DFT results

formula	case	method	remark	core-level Ga 2p3/2 binding-energy shift (relative to the substrate's own line) [eV]
InGaZnO4 (amorphous, 6.9 surface OH per nm²)	surface Ga atom (bonded to 3 O, and to O of the adsorbate; 1.1 Å below the adsorbate-free surface's top heavy atom) beside the adsorbed product of the step O-GaEt2* + H2O → O-GaEt(OH)* + C2H6 (earlier: GaEt3 binds at O-H and loses Et as C2H6), coverage 0.86 per nm²	PBEsol ΔSCF on r2SCAN+rVV10 geometries	its lab check passed, but had no case like this; one small patch, and a learned potential made the glass; the surface is metastable, as it has a lower form; the product may have lower forms	0.79